DFT-PBE predicts that a Ca2Pd2Ge(100) slab (Fdd2) (7.4 Å film) has a density of states within about 0.2 eV of the Fermi level of 0.651 states/eV per atom.
DFT-r2SCAN predicts that a lacunar spinel V4GaS8(001) slab (F-43m) (9.6 Å film) has a density of states within about 0.2 eV of the Fermi level of 0.134 states/eV per atom, a spin polarisation near the Fermi level of -88.06 % and a largest spin moment on one atom of 1.470 μB.
When Co (P63/mmc) is measured, the ordered moment is 1.72 μB (for Co, 0 K, neutron diffraction). DFT-PBEsol predicts that hcp Co (P63/mmc) has a density of states within about 0.2 eV of the Fermi level of 0.816 states/eV per atom, a mean Fermi velocity of 3.872 10⁵ m/s, a spin polarisation near the Fermi level of -63.06 % and a largest spin moment on one atom of 1.685 μB.
PBE+D3(BJ) gives TaSnSe4 (P2/m) a density of states within about 0.2 eV of the Fermi level of 0.422 states/eV per atom.
vdW-DF-cx gives a freestanding sheet of WMo3SeTe7 (Pm) (1 layer) a density of states within about 0.2 eV of the Fermi level of 0.277 states/eV per atom.
RPBE gives rock-salt TaC a density of states within about 0.2 eV of the Fermi level of 0.325 states/eV per atom and a mean Fermi velocity of 9.362 10⁵ m/s.
revPBE predicts that a CrB-type ZrNi(001) slab (10.2 Å film) has a density of states within about 0.2 eV of the Fermi level of 0.851 states/eV per atom.
rSCAN gives Si3CSn2 (Imm2) a density of states within about 0.2 eV of the Fermi level of 0.114 states/eV per atom.
DFT-PBE predicts that a B27-TiB(001) slab (9.1 Å film) has a density of states within about 0.2 eV of the Fermi level of 0.738 states/eV per atom.
DFT-PBEsol predicts that InLiO (P4/mmm) has a density of states within about 0.2 eV of the Fermi level of 0.144 states/eV per atom.
WC predicts that B1 InSe has a density of states within about 0.2 eV of the Fermi level of 0.513 states/eV per atom and a mean Fermi velocity of 8.254 10⁵ m/s.
DFT (LDA) gives a freestanding sheet of TaAsCl (R3m) (1 layer) a density of states within about 0.2 eV of the Fermi level of 0.486 states/eV per atom.
DFT-PBE predicts that a TaNb5P6(010) slab (Imm2) (10.0 Å film) has a density of states within about 0.2 eV of the Fermi level of 0.533 states/eV per atom.
DFT-PBE predicts that an ordered NiGe0.5Si0.5(010) slab (Pmn21) (5.3 Å film) has a density of states within about 0.2 eV of the Fermi level of 0.762 states/eV per atom.
DFT-PBEsol predicts that hcp La (P63/mmc) has a density of states within about 0.2 eV of the Fermi level of 1.823 states/eV per atom and a mean Fermi velocity of 3.592 10⁵ m/s.
DFT-r2SCAN predicts that a MnAu4(110) slab (I4/m) (4.6 Å film) has a density of states within about 0.2 eV of the Fermi level of 0.311 states/eV per atom, a spin polarisation near the Fermi level of -6.90 % and a largest spin moment on one atom of 4.235 μB.